Simulation summary

We ran rigid-ion Morse (force field) on TiSiO4 (space group Cmmm, no. 65) (+1.6% equibiaxial strain in (010)) and found that its mean atomic volume is 9.6 Å^3/atom.